DFT results

monoclinic zirconium dioxide, substitutional lanthanum on the zirconium site complexed with a hydrogen interstitial defect (La_Zr–Hᵢ), charge +1, spin 1/2, about C1 symmetry, nucleus: Zr with 7 O at 2.03 to 2.45 Å, 2.06 Å from the atom with the most spin by PBEsol on HSE06 geometries (remark: a lower, rearranged state exists; the isotropic part is numerically unsure by about 3 MHz; the isotropic part lacks core polarization) -> isotropic ⁹¹Zr HFCC 9.23 MHz